DFT results

Crystal & Case & Theory & Remark & IR intensity per cell summed over both in-plane directions [km/mol] \\
\hline
amorphous SiO₂ with 4.1 OH/nm² & band of the bend of OH bonded to Ru and Si (mixed with the bend of OH bonded to Si; one mode per cell) at the reacting site before the step O-H* + O-Ru(EtCp)* → (O)2Ru* + EtCpH (earlier: Ru(EtCp)(dmpd) binds at O-H and loses dmpd as Hdmpd; dmpd = 2,4-dimethylpentadienyl), cell covering 1.5 square nanometres & DFT (PBEsol) & not checked against measurements; one small patch, and a learned potential made the glass; rough, from few k-points & 120 \\